DFT results

According to RPBE//r2SCAN+rVV10, the reaction NH3(g) → N(surface) + 3/2 H2(g) on Al(110) + 8.9 N/nm² (adsorbed on the bare surface) (surface area of 0.90 nm² per cell) (remark: r2SCAN+rVV10 missed its lab check; a rebuilt layer, which a real surface needn't reach) has a ΔEr averaged over coverage from 0 to this value of -0.57 eV.